First-principles data

formula & symmetry & system & functional & remark & E$_{form}$ [eV] \\
\hline
ordered Sn$_{0.8}$Ge$_{0.2}$Se$_{2}$ & #164 & neutral vacancy on the Se sublattice (site 5 of 5), 45-site supercell, all Δμ = 0 relative to the elemental phases & DFT (LDA) & doubtful: it includes the strain energy of another functional's geometry & 1.29 \\
AgBO2 & C2/m & neutral O vacancy (site 1 of 2), 32-atom cell, from the pure elements & r2SCAN+D4 & - & 5.11 \\
CaAgAl6 & P4/mmm & neutral Ag-on-Ca antisite, 32-atom cell, from the pure elements & r2SCAN+rVV10 & - & 2.98 \\
ordered Ba$_{0.5}$Sr$_{0.5}$MgSi & #99 & neutral Sr on the Mg site, 24-site supercell, all Δμ = 0 relative to the elemental phases & DFT (PBEsol) & - & 1.02 \\
barium titanium manganese oxide Ba$_{3}$Ti$_{2}$MnO$_{9}$ & #164 & neutral Mn on the Ti site, 45-site supercell, all Δμ = 0 relative to the elemental phases & vdW-DF2 & doubtful: it includes the strain energy of another functional's geometry & 4.78 \\
Cs2SnHgBr6 & Fm-3m & neutral Sn vacancy, 40-atom cell, from the pure elements & DFT (LDA) & doubtful & 1.21 \\
In3GaP4 & P-4m2 & neutral In vacancy (site 1 of 2), 32-atom cell, from the pure elements & hybrid DFT (HSE06) & doubtful: it includes the strain energy of another functional's geometry & 5.24 \\
MgCd2ZnS4 & I-4 & neutral Zn-on-Mg antisite, 32-atom cell, from the pure elements & DFT (LDA) & doubtful: it includes the strain energy of another functional's geometry & 1.52 \\
LaGa3Al & I4mm & neutral La-on-Al antisite, 25-atom cell, from the pure elements & DFT (r2SCAN) & - & 1.84 \\
Pd$_{7}$ZnAs$_{2}$Te$_{2}$ & #139 & neutral vacancy on the Pd sublattice (10-fold site), 24-site supercell, all Δμ = 0 relative to the elemental phases & PET-OMat-S (machine-learned potential) & - & 1.46 \\
ordered TiMo$_{4}$Ge$_{1.5}$Si$_{1.5}$ & #1 & neutral vacancy on the Ti sublattice, 32-site supercell, all Δμ = 0 relative to the elemental phases & r2SCAN+SOC & doubtful: it includes the strain energy of another functional's geometry & 2.29 \\
Au-Cu compound Au$_{5}$Cu$_{3}$ & #65 & neutral vacancy on the Au sublattice (site 2 of 3), gold-rich, 32 atoms/cell & rev-vdW-DF2 & doubtful: it includes the strain energy of another functional's geometry & 0.96 \\
dicadmium stannate & #55 & neutral native Sn interstitial, 28-site supercell, all Δμ = 0 relative to the elemental phases & MACE-MPA-0 (machine-learned potential) & - & 4.02 \\
niobium ruthenium germanide NbRuGe & #187 & neutral vacancy on the Ru sublattice, 36-site supercell, all Δμ = 0 relative to the elemental phases & hybrid DFT (HSE06) & doubtful: it includes the strain energy of another functional's geometry & 2.82 \\
Ti-Ta-Rh compound Ti$_{2}$TaRh$_{3}$ & #123 & neutral Ti on the Rh site (next to 4 Rh and 8 Ti), 24-site supercell, all Δμ = 0 relative to the elemental phases & DFT (r2SCAN) & - & 1.46 \\
Hf2Zr2TiS10 & Cm & neutral Hf-on-Zr antisite (site 2 of 2), 30-atom cell, from the pure elements & r2SCAN+D3(BJ) & - & -0.10 \\
barium silver bismuth arsenide Ba$_{2}$Ag$_{4}$BiAs$_{3}$ & #115 & neutral vacancy on the As sublattice (4-fold site), 30-site supercell, all Δμ = 0 relative to the elemental phases & BEEF-vdW & doubtful: it includes the strain energy of another functional's geometry & 0.40 \\
hafnium antimonide Hf$_{5}$Sb$_{3}$ & #69 & neutral vacancy on the Hf sublattice (4-fold site), hafnium-rich, 32 atoms/cell & PET-OMAD-S (machine-learned potential) & - & 1.11 \\
ordered ZrS$_{0.4}$Se$_{1.6}$ & #12 & neutral vacancy on the Se sublattice (site 4 of 4), 30-site supercell, all Δμ = 0 relative to the elemental phases & HSE06+D3(BJ) & doubtful: it includes the strain energy of another functional's geometry & 3.92 \\
Ti-Pd-Ni compound TiPdNi$_{4}$ & #216 & neutral vacancy on the Pd sublattice, 24-site supercell, all Δμ = 0 relative to the elemental phases & hybrid DFT (HSE06) & doubtful: it includes the strain energy of another functional's geometry & 2.73 \\
TaWS$_{2}$Se$_{2}$ & #160 & neutral vacancy on the W sublattice, 24-site supercell, all Δμ = 0 relative to the elemental phases & MACE-MPA-0 (machine-learned potential) & doubtful: it includes the strain energy of another functional's geometry & 3.34 \\
Ca-Mg-Y compound Ca$_{2}$Mg$_{5}$Y & #139 & neutral H interstitial, 32-site supercell, all Δμ = 0 relative to the elemental phases & MACE-MPA-0 (machine-learned potential) & - & -0.60 \\
KAlSiO4 & I-4 & neutral Si interstitial, 28-atom cell, from the pure elements & PET-OMat-S+D3(BJ) (machine-learned potential) & - & 4.45 \\
ordered Cd$_{0.75}$Zn$_{0.25}$S$_{0.5}$Te$_{0.5}$ & #156 & neutral vacancy on the Cd sublattice (site 3 of 3), 32-site supercell, all Δμ = 0 relative to the elemental phases & DFT (r2SCAN) & doubtful & 3.02 \\
Ga3AlSe4 & P63mc & neutral Se vacancy (site 3 of 4), 48-atom cell, from the pure elements & optB88-vdW & doubtful: it includes the strain energy of another functional's geometry & 2.55 \\
scandium hafnium nitride ScHf$_{3}$N$_{2}$ & #164 & neutral native N interstitial, 36-site supercell, all Δμ = 0 relative to the elemental phases & MACE-MPA-0 (machine-learned potential) & - & -3.34 \\
YAgS2 & C2/m & neutral Ag vacancy, 32-atom cell, from the pure elements & DFT (r2SCAN) & - & 1.16 \\
CaCuZnAl & R3m & neutral Ca vacancy, 32-atom cell, from the pure elements & hybrid DFT (HSE06) & doubtful: it includes the strain energy of another functional's geometry & 2.29 \\
Ba2Ag4InSn3 & P-4m2 & neutral Sn vacancy (5-fold site), 30-atom cell, from the pure elements & optB88-vdW & doubtful: it includes the strain energy of another functional's geometry & 1.24 \\
calcium cadmium iodide Ca$_{2}$CdI$_{6}$ & #162 & neutral native Ca interstitial, 27-site supercell, all Δμ = 0 relative to the elemental phases & DFT (LDA) & doubtful: it includes the strain energy of another functional's geometry & -0.82 \\
La2Pt3Zn4In & P-4m2 & neutral Zn-on-Pt antisite (8-fold site), 30-atom cell, from the pure elements & DFT (PBEsol) & - & 0.88 \\
SrRu$_{2}$BGe$_{2}$ & #123 & neutral C interstitial, 24-site supercell, all Δμ = 0 relative to the elemental phases & hybrid DFT (HSE06) & doubtful: it includes the strain energy of another functional's geometry & 1.83 \\